a bilayer of GaSe-type In2SSe (Se-In-In-S from the bottom) on GaSe-type In2SSe (S-In-In-Se from the bottom) in AbbA AccA stacking (bottom-up stacking notation, uppercase anions) was studied in rev-vdW-DF2 (remark: not checked against measurements; sensitive to the choice of valence shells), where its ΔE relative to AbbA BaaB stacking equals 78.52 meV per unit cell and its interlayer distance between facing atomic planes equals 3.744 Å.

a bilayer of GaSe-type Ga2SeTe (Se-Ga-Ga-Te from the bottom) in AbbA CbbC stacking (sites lettered from the bottom, anions in capitals) was studied in optB86b-vdW (remark: not checked against measurements; sensitive to the choice of valence shells), where its ΔE relative to AbbA BaaB stacking equals -4.94 meV per unit cell and its interlayer distance between facing atomic planes equals 3.261 Å.

2L AlS with GaSe-type layers in antiparallel orientation and AbbA CbbC registry (bottom-up stacking notation, uppercase anions) was studied in LDA (remark: not checked against measurements), where its ΔE relative to AbbA BaaB stacking equals 5.11 meV per unit cell, its interlayer distance between facing atomic planes equals 3.089 Å, its interlayer shear mode (SM) frequency for rigid layers equals 18.9 1/cm and its rigid-layer breathing mode frequency equals 36.5 1/cm.